First-principles data

[DFT-r2SCAN] zirconium thallium boride Zr2TlB3 (P-3m1, #164): largest atomic moment = 0.11 μB, magnetisation = 0.05 T, size of the spin polarisation at Fermi level = 24 %, lead of parallel spins over the best other order = 7 meV per magnetic atom
[DFT-HSE06] tetragonal HfO2: calculated least direct gap = 6.42 eV, density = 10.54 g/cm³, energy above competing phases = 50 meV/atom; vs lab value: HfO2 (phase not stated): smallest direct gap = 5.9 eV, density = 10.2 g/cm³
[r²SCAN+rVV10] HgZn3Si21P3 (C2/m, #12): formation energy = -0.04 eV per atom
[DFT-r2SCAN] magnesium zinc oxide Mg4Zn7O11 (Cc, #9): magnetic moment = 0.00 μB per atom
[DFT-r2SCAN] Ti-Sn compound Ti5Sn4 (P63/mcm, #193), O interstitial: binding energy of one added O atom = 2.87 eV, volume that one added O atom takes up = 11.4 Å³, change of the cell's net moment with one O atom added = -2.91 μB
[DFT-r2SCAN] Ag24OS7Br8 (P-1, #2), (100) slab (remark: perhaps lowered by a distortion): surface energy = 0.13 J/m²
[r²SCAN+rVV10] LiGdHg22Cd8S32 (P1, #1): density = 6.64 g/cm³, energy above competing phases = 52 meV/atom, cohesive energy = 2.49 eV/atom
[the study of a defect (r²SCAN+rVV10, against HSE06's band edges, with one trapped carrier's self-interaction removed)] Zn3SnPN5 (P21, #4), Al substituting for Sn: defect's formation energy in mid-gap, under the growth that favours it = 0.45 eV
[DFT-r2SCAN] sodium strontium palladium silicide NaSrPd4Si4 (Cmmm, #65): formation energy = -0.62 eV per atom
[r²SCAN+rVV10] cesium lanthanum telluride CsLaTe2 (R-3m, #166): formation energy = -1.76 eV per atom
[DFT-r2SCAN] Ni-Pt-Be compound NiPtBe2 (P4/mmm, #123): density = 11.22 g/cm³, cohesive energy = 5.09 eV/atom, states at Fermi level = 0.291 per eV per atom
[an optimally tuned hybrid (PBE-based, with a spin-orbit correction)] Dion–Jacobson CsBa2Nb3O10: calculated excess of the least direct gap over the band gap, by the optimally tuned hybrid = 0.35 eV
[DFT-r2SCAN] Ni9Si2As (Cmmm, #65): shear modulus = 106 GPa, Young's modulus = 276 GPa
[DFT-r2SCAN] indium tantalum tungsten selenide InTa2WSe6 (P-6, #174), (0001) slab (remark: on (0001), nearest to In): barrier to splitting gaseous H2 in r2SCAN = 2.34 eV, transition-state energy for splitting H2 in r2SCAN = 2.34 eV
[DFT-r2SCAN] strontium scandium oxide Sr3Sc2O6 (I4/mmm, #139): bulk modulus = 113 GPa
[r²SCAN+rVV10] Ba5Sn3O (I4/mcm), (101) surface: surface energy = 0.61 J/m²